Within r2SCAN, the (111) surface of Mn3Ir [Pm-3m] (8.2 Å film) (remark: doubtful) is found to have a maximum atom-resolved spin moment of 4.270 μB.
Within HISS, a (100)-oriented monoclinic BaCoO₈Te₂ surface [C2/m] (12.7 Å thick film) is found to have a maximum atom-resolved spin moment of 2.671 μB.
Within BEEF-vdW, FeBi2F8 [C2/m] is found to have a maximum atom-resolved spin moment of 3.665 μB.
The (010) surface of SrCuMnTe3 [P21/m] (4.1 Å film) was studied in r2SCAN, where its maximum atom-resolved spin moment equals 4.275 μB.
LiGdO2 [Pnma] was studied in PBEsol, where its maximum atom-resolved spin moment equals 6.774 μB.
Within TASK, ScMnF5 [C2/c] is found to have a maximum atom-resolved spin moment of 4.704 μB.
Gd2Ge2O7 [C2/m] was studied in HSE06, where its maximum atom-resolved spin moment equals 6.843 μB.
Within r2SCAN, monoclinic Cu₂F₂H₃KO₈P₂ [C2/m] is found to have a maximum atom-resolved spin moment of 0.743 μB.
a (001)-oriented monoclinic O₃SiV surface [C2/c] (5.0 Å thick film) was studied in r2SCAN (remark: not the ground state), where its maximum atom-resolved spin moment equals 2.007 μB.
a (112̄0)-oriented rhombohedral La₂MgMnO₆ surface [R3̄] (11.0 Å thick film) was studied in HISS (remark: doubtful: the result may have an error that comes from the set-up or the analysis), where its maximum atom-resolved spin moment equals 2.723 μB.
A sheet of CrI3 [R-3] (2 layers) was studied in vdW-DF2, where its maximum atom-resolved spin moment equals 3.072 μB.
Within r2SCAN, a (010)-oriented monoclinic CuHgO₂ surface [C2/m] (9.0 Å thick film) is found to have a maximum atom-resolved spin moment of 0.584 μB.
a (100)-oriented tetragonal CrCuO₃SSr₂ surface [P4/nmm] (9.7 Å thick film) was studied in HSE06, where its maximum atom-resolved spin moment equals 2.510 μB.
rhombohedral Cl₆MoRb [R3̄m] was studied in r2SCAN, where its maximum atom-resolved spin moment equals 0.870 μB.
TiIrCoSi [F-43m] was studied in vdW-DF2 (remark: not the ground state), where its maximum atom-resolved spin moment equals 1.465 μB.
a (001)-oriented monoclinic InO₄Ru surface [P2/c] (5.2 Å thick film) was studied in HSEsol (remark: not the ground state), where its maximum atom-resolved spin moment equals 0.539 μB.
a (100)-oriented tetragonal FMnO₃Sr₂ surface [P4/nmm] (9.5 Å thick film) was studied in HSE06 (remark: not the ground state), where its maximum atom-resolved spin moment equals 3.468 μB.
monoclinic K₂Li₂O₄Rh [C2/m] was studied in MS1, where its maximum atom-resolved spin moment equals 0.591 μB.
The neutral cesium vacancy in triclinic CsH₂N [P1] (supercell size: 52 atoms) was studied in DSH (remark: doubtful: the result may have an error that comes from the set-up or the analysis), where its maximum atom-resolved spin moment equals 0.316 μB.
A two-dimensional crystal of trigonal I₆Mg₂Mn [P3̄1m] (2 monolayers) was studied in HISS, where its maximum atom-resolved spin moment equals 4.734 μB.
orthorhombic Ca₃CrN₃ [Cmcm] was studied in HISS (remark: doubtful: differences from other cells or methods may come from unequal k-meshes, smearings or other settings), where its maximum atom-resolved spin moment equals 0.878 μB.
Within HSE06, a neutral native molybdenum interstitial in monoclinic K₂MoO₃S [C2/m] (supercell size: 28 atoms) (remark: doubtful: two programs disagree under PBEsol) is found to have a maximum atom-resolved spin moment of 1.262 μB.
Within LDA, V2MnBr6 [C2/m] (remark: not the ground state) is found to have a maximum atom-resolved spin moment of 4.590 μB.
Within r2SCAN+rVV10, trigonal F₆Ni₂Sr [P3̄1m] is found to have a maximum atom-resolved spin moment of 1.755 μB.
Within PBEsol+U, the (010) surface plane of orthorhombic dicalcium manganate (Ca₂MnO₄) [Pbam] (4.6 Å thick film) is found to have a maximum atom-resolved spin moment of 3.215 μB.
rhombohedral C₂FeLiO₆ [R3̄] was studied in TASK (remark: not the ground state), where its maximum atom-resolved spin moment equals 4.289 μB.
Within MS1, orthorhombic MgO₃V [Cmcm] is found to have a maximum atom-resolved spin moment of 1.020 μB.
a (101̄0)-oriented trigonal BaCoO₈V₂ surface [P3̄] (4.5 Å thick film) was studied in LDA, where its maximum atom-resolved spin moment equals 0.745 μB.
Within r2SCAN+rVV10, a barium-on-cesium substitution in tetragonal CoCsK₂O₂ [I4/mmm] (substituted fraction x = 1/5) is found to have a maximum atom-resolved spin moment of 1.785 μB.
Within HSE06, a scandium-on-calcium substitution (site 3 of 3) in monoclinic Ca₅Ga₂N₄ [P2₁/c] (substituted fraction x = 1/20) is found to have a maximum atom-resolved spin moment of 0.038 μB.
U3O8 [P-62m] was studied in PBEsol, where its maximum atom-resolved spin moment equals 0.565 μB.
spinel nickel germanate was studied in PBEsol+U, where its maximum atom-resolved spin moment equals 1.784 μB. As measured, it has an ordered moment of 2.2 μB (cubic, for Ni, 4.2 K).